r2SCAN+rVV10 predicts that α-In2Se3-type Al2SSe2 QL, atomic order S-Al-Se-Al-Se (bottom first) (the polar form is the one with its fourfold metal below, uniform polarization reversal at fixed lattice, starting with the fourfold metal below and sixfold above, s is the path length over all atoms) (remark: not checked against measurements) has an energy along the path relative to s = 0, at s = 4.66 Å of 56.8 meV per 5-atom cell.